| Compound | Space group | Method | Remark | Mixing enthalpy with respect to R3 Li2TaNbO6 and R3 Li2BiNbO6 [meV atom⁻¹] |
|---|---|---|---|---|
| Li4TaBiNb2O12 | R3 | revPBE | doubtful: the cell and its end members may not have kept one structure | 3.110 |